- TiSSe in P3m1, on the lattice of HfSSe: LDA (remark: doubtful: the gap is so narrow that the bands may be crossed or inverted) calculated band gap Eg 0.08 eV
- ordered W0.75Mo0.25S0.5Se1.5 in P3m1, #156: LDA calculated band gap Eg 0.51 eV
- BiSbTe3, sheet: GGA-PBEsol lattice parameter a 4.290 angstrom, unit-cell parameter b 7.444 angstrom, ⟨dNN⟩ 3.013 angstrom, thickness t measured between outermost atomic centres 7.439 angstrom
- SnPb in R-3m, #166, +3% biaxial strain in the (10-10) plane: GGA-PBEsol cell volume per atom 28.8 Å^3/atom